{"formula": "BaMgS2", "sg": "Pnma", "case": "(100) surface, 3.6 Å film", "xc": "r2SCAN", "electron affinity χ [eV]": 1.94}